TaTiB3(001) surface (space group Cmcm) (6.1 Å film) was studied in optB88-vdW (remark: doubtful: it includes the strain energy of another functional's geometry), where its surface energy per unit area equals 3.91 J/m^2.
Ruddlesden-Popper strontium orthotitanate(100) surface (space group I4/mmm) (7.7 Å film) was studied in HSE06, where its surface energy per unit area equals 1.01 J/m^2.